Calculated properties

1. bare (0001) surface of α-Al2O3, surface Al atom (bonded to 3 O, and to N of the adsorbate; 0.3 Å above the adsorbate-free surface's top heavy atom) beside intact adsorbed NMe3, coverage = 0.73/nm2: r2SCAN on r2SCAN+rVV10 geometries Q_Bader of Al (ground state) 2.46 e, q_Bader(Al) with the core hole (hole charge included) 2.94 e
2. interstitial Al in amorphous MgSiO3, charge state +1, ground-state site in each structural model, averaged over models: DFT-r2SCAN (remark: a learned potential made the glass) Al Bader charge 2.59 e, total spin moment M_tot 0 Bohr magnetons
3. adsorbate-free Mo (110) facet, Al atom (in CH3Al; bonded to C, and to 4 Mo of the surface) of reacted AlHMe2 (split into CH3Al (on Mo), H (on Mo) and CH3 (on Mo)), coverage = 0.89/nm2: r2SCAN on r2SCAN+rVV10 geometries (remark: other products may be lower) Q_Bader of Al (ground state) 1.28 e, q_Bader(Al) with the core hole (hole charge included) 0.21 e, increase in the adsorbate's Bader electron population with the core hole (an overestimate of the charge transfer) 1.90
4. clean NiAl(110) surface, surface Al atom (bonded to 6 Ni and 4 Al, and to Cl of the adsorbate; level with the adsorbate-free surface's top heavy atom) beside reacted SiMeCl3 (split into CH3Cl2Si (on Ni) and Cl (on Al and Ni)), coverage = 1.08/nm2: r2SCAN on r2SCAN+rVV10 geometries (remark: other products may be lower) Q_Bader of Al (ground state) 1.78 e, q_Bader(Al) with the core hole (hole charge included) 0.32 e
5. V2N in P-31m, Al on V's site: DFT-r2SCAN net Bader charge of aluminum 1.69 e, atomic magnetic moment of aluminum 0.0 Bohr magnetons, V_rel 0.7 Å^3, nearest Al–N separation 2.01 Å
6. monoclinic HfO2(-111) hydroxylated to 2.3 bridged and 2.3 terminal OH groups/nm², Al atom (bonded to 3 C, and to O of the surface) of intact adsorbed AlEt3, coverage = 0.76/nm2: r2SCAN on r2SCAN+rVV10 geometries (remark: a bond of the surface opens) Q_Bader of Al (ground state) 2.32 e, q_Bader(Al) with the core hole (hole charge included) 2.40 e, increase in the adsorbate's Bader electron population with the core hole (an overestimate of the charge transfer) 0.22
7. ZrB2 in P6/mmm, Al_B center: DFT-r2SCAN net Bader charge of aluminum 1.54 e, atomic magnetic moment of aluminum 0.0 Bohr magnetons, V_rel 11.4 Å^3, nearest Al–B separation 2.01 Å
8. a-SiO2 with CH3 bonded to surface Si at 4.1 groups/nm², Al atom (bonded to 2 C and Cl, and to O of the surface) of intact adsorbed AlMe2Cl, coverage = 0.69/nm2: r2SCAN on r2SCAN+rVV10 geometries (remark: one small patch, and a learned potential made the glass) Q_Bader of Al (ground state) 2.33 e, q_Bader(Al) with the core hole (hole charge included) 2.44 e, increase in the adsorbate's Bader electron population with the core hole (an overestimate of the charge transfer) 0.13
9. an extra Al atom in amorphous Ga2O3, charge +1, mean over cells: DFT-r2SCAN (remark: a learned potential made the glass; charge or spin leaves the guest in some cells) Bader charge of Al at the transition state of migration 2.56 e, total magnetic moment at the transition state of migration 0 Bohr magnetons, first-neighbor distance of Al at the saddle point for migration 1.79 Å, deformation energy of the glass at the diffusion transition state 7.76 eV
10. HfZrO4 in Pc, Al on Hf's site next to interstitial H, polar orthorhombic phase, Hf and Zr in alternate (001) planes, charge 0, atom: Al with 6 O at 1.87 to 2.03 Å, part of the defect: DFT-r2SCAN QTAIM atomic charge of Al in the ground state 2.52 e
11. interstitial Al in amorphous W64B20N16, starting positions at the largest voids, after relaxation, mean over sites: DFT-r2SCAN (remark: a learned potential made the glass) Al Bader charge at the local minimum 2.27 e, V_Bader(Al) at the energy minimum 4.1 Å^3, atomic magnetic moment of Al at a local energy minimum 0.0 Bohr magnetons, nearest-neighbor distance of Al in the relaxed structure 1.91 Å
12. clean RuAl(110) surface, surface Al atom (bonded to 6 Ru and 2 Al, and to Hf of the adsorbate; 0.3 Å below the adsorbate-free surface's top heavy atom) beside intact adsorbed HfCl4, coverage = 1.00/nm2: r2SCAN on r2SCAN+rVV10 geometries (remark: at best metastable, as a reacted form is lower) Q_Bader of Al (ground state) 1.62 e, q_Bader(Al) with the core hole (hole charge included) 0.08 e